NbSe$_2$Cl$_2$ (#2)
functional: DFT-PBE
net magnetic moment μ: 0.00 Bohr magnetons per atom

ClO$_2$F$_3$ (#44)
functional: r²SCAN+rVV10
net magnetic moment μ: 0.00 Bohr magnetons per atom

ScTaOs$_2$ (#225)
functional: DFT-r2SCAN
net magnetic moment μ: 0.00 Bohr magnetons per atom

Cs3GeTe3 (C2/m)
functional: DFT-PBE
net magnetic moment μ: 0.00 Bohr magnetons per atom